## Sc in the Σ17 (410)[001] symmetrical tilt grain boundary of fcc Cu, 1.26 solute atoms per nm²
DFT-r2SCAN results
remark: this method missed its lab check
impurity segregation energy at its preferred segregation site, relative to its preferred site in bulk copper (negative if bound): -1.51 eV

## Mg diffusion along the coincidence interface of Cu(111) with bcc Ta(110), matched at 14:10 surface cells, rotated by 10.2°, Ta strained by 3.1% and -2.7%
RPBE results
remark: the same calculation in r2SCAN missed its lab check; an idealized interface
segregation energy from the energetically most favorable site in bulk copper (negative if exothermic): -0.16 eV